Computed values

compound; case; method; remark; result
gaseous WCl4(OMe2); name: tetrachloro(dimethyl ether)tungsten; ωB97M-V//ωB97X-D3(BJ); not checked against measurements; adiabatic ionisation potential (AIP) 7.60 eV
gaseous NCO; name: the neutral radical of the isocyanato ligand; CCSD(T)//ωB97X-D3(BJ); -; "adiabatic ionisation potential (AIP) 11.68 eV; EA_ad 3.58 eV"
gaseous IrClBr; name: bromochloroiridium; B2GP-PLYP-D3(BJ)//ωB97X-D3(BJ); "not checked against measurements; a ground state's spin is unsure"; adiabatic ionisation potential (AIP) 9.68 eV
gaseous ReO2; name: rhenium dioxide; CCSD(T)//ωB97X-D3(BJ); "not checked against measurements; a ground state's spin is unsure"; adiabatic ionisation potential (AIP) 9.18 eV
gaseous Mo(CO)3(PH3); name: tricarbonyl(phosphine)molybdenum; ωB97M-V//ωB97X-D3(BJ); "not checked against measurements; far from the other functionals"; adiabatic ionisation potential (AIP) 7.22 eV
gaseous Ir(OH); name: hydroxoiridium; PBE0-D3(BJ)//ωB97X-D3(BJ); not checked against measurements; adiabatic ionisation potential (AIP) 8.64 eV
gaseous GaMe3; name: trimethylgallium (TMGa); CCSD(T)//ωB97X-D3(BJ); not checked against measurements; adiabatic ionisation potential (AIP) 8.67 eV
gaseous Hf(EtCp); name: (ethylcyclopentadienyl)hafnium; PBE0-D3(BJ)//ωB97X-D3(BJ); "not checked against measurements; a ground state's spin is unsure"; "adiabatic ionisation potential (AIP) 5.75 eV; EA_ad 0.48 eV; vertical photodetachment energy of the anion 0.46 eV"